At the PET-OMAD-S (machine-learned potential) level, ordered WTe$_{2.5}$Se$_{0.5}$ (P1) (remark: doubtful: it includes the strain energy of another functional's geometry) shows a formation energy referenced to the Cmcm phases of WTe$_3$ and WSe$_3$ of 9.615 meV atom⁻¹.